DFT results

PBEsol gives the Si supercell with 1 B inserted, 4 Si deleted and a net charge of −2 (structure no. 580747) an energy relative to the initial configuration of -1.60 eV.